DFT results

Cu2ZnGeS2Te2 (C2), +1.2% biaxial strain in the (001) plane
functional: HLE17
calculated band gap: 0.59 eV

AlSbSiS (#156)
functional: r²SCAN+D3(BJ)
calculated band gap: 1.03 eV

KNbS3 (#38), -2.4% uniaxial strain along [001]
functional: LDA
calculated band gap: 0.00 eV

AlB3N3P (Amm2)
functional: PBEsol
calculated band gap: 0.00 eV

In2GaSe2S (P3m1), at 0.5 GPa
functional: HSE06+D3
calculated band gap: 1.42 eV

SrCo2O3 (#65)
functional: LAK
calculated band gap: 0.00 eV

Ru5NiSi6 (C2/m), -1% uniaxial strain along [010]
functional: r²SCAN
calculated band gap: 0.00 eV

SnGeO3 (R-3), +2% uniaxial strain along [11-20], other dimensions held
functional: r²SCAN+rVV10
calculated band gap: 2.30 eV